DFT results

We ran WC on the Ir_Co defect (next to 8 Co) in Co3Ga in Fm-3m (1 out of 24) (remark: doubtful) and found that its total magnetic moment per cell is 32.04 μB.